Sc4Ir3Hg2 (I4/mmm)
functional: r2SCAN
calculated band-gap energy: 0.0 eV

NiSbF$_5$ (C2/c)
functional: r²SCAN+U
total magnetic moment per atom: 0.0 μB per atom

TiGe$_2$V$_2$O$_{10}$ (P4$_2$/mnm)
functional: r²SCAN+U
bulk modulus: 254 GPa

Ta2Au2Al2C (P-3m1)
functional: r2SCAN
volumetric mass density: 12.63 g/cm^3
decomposition energy (negative if stable): 89 meV atom⁻¹
E$_{coh}$ per atom: 5.81 eV/atom
DOS at the Fermi level: 0.14 per eV per atom

MgGa$_2$Te$_4$ (R$\bar{3}$m)
functional: r²SCAN+rVV10
bulk modulus: 29 GPa

MgGa$_2$SnN$_4$ (Pmn2$_1$)
functional: r2SCAN
volume per atom: 13 A^3/atom

Ti14V8SiCH3Se42 (P3, No. 143)
functional: r²SCAN+rVV10
formation energy per atom: -1.1 eV/atom

AgTi$_{12}$B$_6$O$_6$N$_6$ (P$\bar{6}$2m)
functional: r2SCAN
formation energy per atom: -1.9 eV/atom